Crystal; Symmetry; Theory; Result
SrSc2O4; Pnma; r²SCAN; "highest phonon frequency ω_max 668 1/cm; highest zone-center longitudinal optical phonon frequency 668 1/cm; first moment of the normalized phonon density of states 333 1/cm; ΘD from the first moment of the phonon DOS 639 K; widest gap in the phonon density of states 0 1/cm; E_ZPE 61.9 meV atom⁻¹"
monoclinic MoGaCa2O6; No. 14; r2SCAN+U; "highest phonon frequency ω_max 799 1/cm; first moment of the normalized phonon density of states 342 1/cm; ΘD from the first moment of the phonon DOS 657 K; widest gap in the phonon density of states 88 1/cm; E_ZPE 63.7 meV atom⁻¹; constant-volume specific heat capacity at 298 K 0.572 J/g·K"